{"formula": "NiSi2", "sg": "Fm-3m, No. 225", "case": "1/2[1-10](110) slip, cut between adjacent atomic planes with a spacing of 1.90 Å", "xc": "DFT-r2SCAN", "modulus of the Burgers vector for this slip [Å]": 3.809}
{"formula": "SnAu", "sg": "P6_3/mmc, No. 194", "case": "1/3[2-1-10](01-12) slip, cut between adjacent atomic planes with a spacing of 1.50 Å", "xc": "DFT-r2SCAN", "modulus of the Burgers vector for this slip [Å]": 4.354}
{"formula": "AlN", "sg": "P6_3mc, No. 186", "case": "1/3[-12-10](10-10) slip, interplanar spacing 1.79 Å at the slip plane, free-electron concentration 2×10²⁰ cm⁻³", "xc": "DFT-r2SCAN", "modulus of the Burgers vector for this slip [Å]": 3.107}
{"formula": "GaSb", "sg": "F-43m, No. 216", "case": "1/2[1-10](111) slip, shuffle set, ε_xx = ε_yy = −2% with x and y in the slip plane", "xc": "DFT-r2SCAN", "modulus of the Burgers vector for this slip [Å]": 4.250}